First-principles data

α-quartz SiO2 (space group P3121), -1% biaxial strain in the (0001) plane by PBEsol → strain energy 0.781 meV atom⁻¹, mean biaxial stress (tension positive) -0.823 GPa
TiNbO4 (space group Pmma), uniaxially strained by -1.5% along [010] by r2SCAN → strain energy 0.622 meV atom⁻¹, applied uniaxial stress (σ > 0 for tension) -0.817 GPa
Pt10HgPbSi2 (space group Pmmm), -1.5% (100) biaxial strain, out-of-plane dimension fixed by PET-OMat-S (machine-learned potential) → strain energy 9.187 meV atom⁻¹, mean biaxial stress (tension positive) -6.156 GPa
Cd2TiSnO6 (space group R3), under biaxial strain of +2% in the (0001) plane by PET-OMAD-S (machine-learned potential) → strain energy 9.084 meV atom⁻¹, mean biaxial stress (tension positive) 5.763 GPa
RbCu4Te3 (space group P4/mmm), under biaxial strain of +1.5% in the (001) plane by PET-MAD-S 1.6 (machine-learned potential) → strain energy 1.435 meV atom⁻¹, mean biaxial stress (tension positive) 0.630 GPa
CsFe2SiAs (space group I4mm), under biaxial strain of +1.5% in the (001) plane by PET-OMat-S (machine-learned potential) (remark: doubtful: it relaxed to a cell whose proportions differ from the given one's by over 8%) → strain energy 0.426 meV atom⁻¹, mean biaxial stress (tension positive) 0.208 GPa
Cu7Al (space group R-3m), under biaxial strain of -1.6% in the (11-20) plane by GFN1-xTB (tight binding) → strain energy 1.028 meV atom⁻¹, mean biaxial stress (tension positive) -0.877 GPa
GeS2, atomically thin sheet, in-plane uniaxial ε = +3%, ⊥ shortest lattice translation by r2SCAN → strain energy 9.259 meV atom⁻¹, 2D uniaxial stress σ (positive in tension) 2.391 N/m
β-Si3N4 (space group P63/m), +1% biaxial strain in the (10-10) plane, other dimensions held by PET-MAD-S 1.6 (machine-learned potential) → strain energy 3.660 meV atom⁻¹, mean biaxial stress (tension positive) 5.503 GPa
zinc-blende GaN (space group F-43m), uniaxially strained by +1.5% along [001] by MACE-MPA-0 (machine-learned potential) → strain energy 1.186 meV atom⁻¹, applied uniaxial stress (σ > 0 for tension) 2.242 GPa
Ge2Si3C3Sn2 (space group R3m), under biaxial strain of -2% in the (0001) plane by PBEsol → strain energy 9.752 meV atom⁻¹, mean biaxial stress (tension positive) -4.730 GPa
Si2GeSn (space group P3m1), under biaxial strain of +1% in the (0001) plane by GFN1-xTB (tight binding) → strain energy 1.989 meV atom⁻¹, mean biaxial stress (tension positive) 1.220 GPa